First-principles data

Si vacancy with added H near the interface of nitrided SiO2 on 4H-SiC(11-20), depth 2.2 Å in 4H-SiC, interface 1 | r²SCAN (remark: one site in one model; a metastable level in HSE06; the passivant doesn't stay bonded at the defect; the defect moves or rebonds away from this site; includes a wider rearrangement of the stack; its depth differs with its charge; the same calculation in HSE06 missed its lab check) | +2/+1 trap level above the valence band edge of 4H-SiC: 0.88 eV